Simulation summary

compound & space group & case & method & remark & result \\
\hline
Ru2Rh2Cu2AlGa & P4mm & - & PET-OMat-S (machine-learned potential) & without LO-TO splitting & highest Γ-point phonon frequency 303 cm^-1 \\
strontium platinum oxide (Sr$_{2}$PtO$_{4}$) & #65 & - & PBEsol & doubtful & relative permittivity ε$_{r}$ (electronic contribution, averaged over directions) 4.345; long-wavelength index of refraction (isotropic average) 2.085 \\
plutonium cobalt silicide (PuCo$_{2}$Si$_{2}$) & #69 & +0.75% uniaxial strain along [100] & PBEsol & - & largest Si–ligand distance in the first coordination shell 2.469 Å; average transverse strain -0.162 % \\
C10H12N4O5Te & P1 & - & HSE06+D3 & - & ρ 2.134 g cm⁻³; mean NN distance 1.165 Å; cell parameter a 5.311 Å; unit cell dimension b 7.057 Å; lattice constant c 9.210 Å; average distance from the Te site to its 2 nearest neighbors 2.089 Å \\